First-principles data

## LaLi4Pd2 in P4_2/mnm, no. 136, (211) surface plane, slab: large
RPBE results
adsorption energy of O by RPBE: -2.30 eV

## CuIn4Li in I4/mcm, no. 140, (001) surface plane
RPBE results
remark: relaxed again to a volume 9% larger than its try's
adsorption energy of O by RPBE: 0.43 eV
adsorption energy of CO by RPBE: -0.36 eV
adsorption energy of O less that of CO by RPBE: 0.79 eV

## Fe5Ge3Mn in P-31m, no. 162, (0001) surface plane
RPBE results
adsorption energy of O by RPBE: 0.463 eV

## Y2AgZn16 in R3m, (0001) surface
RPBE results
remark: relaxed again to a volume 8% larger than its try's
adsorption energy of O by RPBE: -0.99 eV

## SrPd in Cmcm, (010) surface
RPBE results
adsorption energy of O by RPBE: -0.30 eV
adsorption energy of OH by RPBE: -1.00 eV
adsorption energy of O less that of OH by RPBE: 0.71 eV

## GaSeY2 in Cmcm, no. 63, (010) surface plane
RPBE results
adsorption energy of O by RPBE: -0.459 eV

## Mg2Ni3P in R-3m, no. 166, (0001) surface plane
RPBE results
adsorption energy of O by RPBE: -0.12 eV
adsorption energy of N by RPBE: -0.32 eV
adsorption energy of N less that of O by RPBE: -0.206 eV

## FeGaMgO4 in Imma, no. 74, (001) surface plane
RPBE results
adsorption energy of O by RPBE: -0.88 eV

## Cu3Si (tricopper silicide) in P6_3/mmc, no. 194
RPBE results
adsorption energy of O by RPBE: 0.23 eV
adsorption energy of CO by RPBE: -0.33 eV

## delta-dinickel silicide, (210) surface plane
RPBE results
adsorption energy of O by RPBE: 0.01 eV
adsorption energy of CO by RPBE: -1.16 eV
adsorption energy of O less that of CO by RPBE: 1.17 eV

## AlSbTa6 in Pm-3, no. 200, (111) surface plane, slab: large
RPBE results
adsorption energy of O by RPBE: -2.597 eV

## Mn3N4 in Pnma, no. 62, (121) surface plane
RPBE results
adsorption energy of O by RPBE: 0.23 eV
adsorption energy of CO by RPBE: -0.87 eV
adsorption energy of O less that of CO by RPBE: 1.09 eV

## C11b niobium disilicide, (001) surface plane, slab: large
RPBE results
adsorption energy of O by RPBE: 0.02 eV

## Fe5Ga2Si in I4/mmm, no. 139, (100) surface plane
RPBE results
adsorption energy of O by RPBE: -0.46 eV
adsorption energy of C by RPBE: 1.37 eV
adsorption energy of C less that of O by RPBE: 1.84 eV

## MgPt2Ti in P4/mmm, no. 123, (102) surface plane
RPBE results
adsorption energy of O by RPBE: -1.51 eV

## NbTa2 in P-3m1, no. 164
RPBE results
adsorption energy of O by RPBE: -2.332 eV

## Zr4Rh2N in Fd-3m
RPBE results
remark: −2.88 eV on another face
adsorption energy of O by RPBE: -3.518 eV

## Ge6HoMn6 in P6/mmm, no. 191, (10-10) surface plane
RPBE results
adsorption energy of O by RPBE: -0.85 eV
adsorption energy of N by RPBE: -1.14 eV
adsorption energy of N less that of O by RPBE: -0.297 eV